Simulation summary

| Compound | Case | Functional | Remark | Result |
|---|---|---|---|---|
| clean RuAl(110) slab | Cl atom (bonded to Al and 2 Ru of the surface; one of 2 alike) of reacted PCl3 (split into P (on Al and Ru) and 3 × Cl (on Al and Ru)), coverage 1.00 per nm² | r2SCAN ΔSCF on r2SCAN+rVV10 geometries | not checked against measurements; other products may be lower | Cl 2p3/2 binding energy shift relative to Cl bonded to P in gas-phase PCl<sub>3</sub> (work function of the adsorbate-free surface added) -2.85 eV; ΔBE_initial(Cl 2p3/2) vs. Cl bonded to P in PCl<sub>3</sub>(g), with Φ of the adsorbate-free surface added 0.09 eV; final-state contribution to the Cl 2p3/2 core-level shift relative to Cl bonded to P in gas-phase PCl<sub>3</sub>, with the work function of the adsorbate-free surface added -2.94 eV |
| amorphous SiO<sub>2</sub> surface with Si-CH<sub>3</sub> species at an areal density of 4.1 nm⁻² | Cl atom (bonded to Al; one of 3 alike) of intact adsorbed AlCl3, coverage 0.69 per nm² | r2SCAN ΔSCF on r2SCAN+rVV10 geometries | not checked against measurements; one small patch, and a learned potential made the glass | Cl 2p3/2 binding energy shift relative to Cl bonded to Al in gas-phase AlCl<sub>3</sub> -2.60 eV; Cl 2p3/2 BE shift, initial-state part (reference: Cl bonded to Al in gas-phase AlCl<sub>3</sub>) -1.84 eV; screening term in ΔE<sub>B</sub>(Cl 2p3/2) relative to Al-bound Cl in AlCl<sub>3</sub>(g) -0.76 eV |
| bare a-InGaZnO<sub>4</sub> | Cl atom (bonded to Ga of the surface) of reacted SiHCl3 (split into Cl2HSi (on O and Zn) and Cl (on Ga)), coverage 0.86 per nm² | HSE06 ΔSCF on r2SCAN+rVV10 geometries | not checked against measurements; one small patch, and a learned potential made the glass; other products may be lower | Cl 2p3/2 binding energy shift relative to Cl bonded to Si in gas-phase SiHCl<sub>3</sub> -1.83 eV |
| (OH + H)/Si(100)-(2×1) (one pair per dimer, all OH on one side of the row) | Cl atom (bonded to Ta; one of 5 alike) of intact adsorbed TaCl5, coverage 0.85 per nm² | r2SCAN ΔSCF on r2SCAN+rVV10 geometries | not checked against measurements | ΔBE(Cl 2p3/2) vs. Cl bonded to Ta at 2.27 Å in TaCl<sub>5</sub>(g) -2.81 eV; initial-state part of the Cl 2p3/2 shift (relative to Cl bonded to Ta in gaseous TaCl5, 2.27 Å from its heavy neighbour) -1.30 eV; final-state (screening) part of the Cl 2p3/2 shift (relative to Cl bonded to Ta in gaseous TaCl5, 2.27 Å from its heavy neighbour) -1.51 eV |